Q: What does MS-B86bl give for PdGeSi (No. 129)?
A: The volume is 16.8 Å³ per atom.

Task: estimate the DFT (PBEsol) result for MoV2C (No. 63).
Answer: formation energy -0.31 eV per atom

Q: What does PET-OMat-S (machine-learned potential) give for Ti2CuAl (Pmmm) (remark: without LO-TO splitting)?
A: The highest zone-center phonon is 329 cm⁻¹.

Task: estimate the DFT-LDA result for Mg2Al2Se5 (No. 164).
Answer: theoretical smallest direct gap 1.101 eV

Q: What does LAK give for yuanjiangite (AuSn)?
A: The density of states within about 0.2 eV of the Fermi level is 0.330 states/eV per atom and the mean Fermi velocity is 11.97 10⁵ m/s.

Q: What does r2SCAN meta-GGA give for Hg5SnSe4Te2 (No. 25)?
A: The density of states within about 0.4 eV of the Fermi level is 0.430 states/eV per atom.

Q: What does r2SCAN meta-GGA give for Mn5Ga2Al (No. 139) (remark: not the ground state; doubtful: it relaxed to a cell whose proportions differ from the given one's by over 8%)?
A: The lowest optical phonon at the zone centre (negative if imaginary) is 142.4 cm⁻¹.

Task: estimate the MACE-MPA-0 (machine-learned potential) result for Mg7CuO8 (No. 123).
Answer: elastic constant C44 119.0 GPa, Poisson's ratio (Hill average) 0.236, longitudinal speed of sound in a polycrystal 8.636 km/s, transverse speed of sound in a polycrystal 5.074 km/s and elastic Debye temperature 786.3 K

Task: estimate the PET-MAD-S 1.6 (machine-learned potential) result for ScSb3S2Se2Te2 (No. 8) (remark: doubtful: it includes the strain energy of another functional's geometry).
Answer: formation energy -0.66 eV per atom

Q: What does r2SCAN meta-GGA give for Hf3Ti2In3 (Immm)?
A: The longest distance from Hf to its first shell of neighbours is 3.203 Å.

Q: What does r2SCAN meta-GGA give for Sn3SeTe2 (No. 164)?
A: The volume is 30.5 Å³ per atom.

Q: What does rev-vdW-DF2 give for CuS2C2O6Cl6 (No. 2)?
A: The formation energy is -0.68 eV per atom.

Q: What does BEEF-vdW give for Nb8CuNi3Ga12 (No. 166)?
A: The density of states within about 0.4 eV of the Fermi level is 0.491 states/eV per atom.

Task: estimate the r2SCAN meta-GGA result for Sr2PtCoSi2 (No. 115) ((001) plane strained biaxially by -0.8%).
Answer: density of states within about 0.2 eV of the Fermi level 0.385 states/eV per atom, energy relative to the unstrained cell 1.203 meV/atom and mean in-plane stress, positive in tension -1.043 GPa

Task: estimate the PET-OMAD-S (machine-learned potential) result for Y5SiS4 (No. 87).
Answer: shear modulus (Hill average) 46.56 GPa, Young's modulus (Hill average) 118.9 GPa, elastic constant C11 188.4 GPa, elastic constant C12 50.01 GPa, elastic constant C13 26.18 GPa and elastic constant C33 216.5 GPa

Task: estimate the PET-OMat-S (machine-learned potential) result for TaAu2 (No. 71).
Answer: volume 17.5 Å³ per atom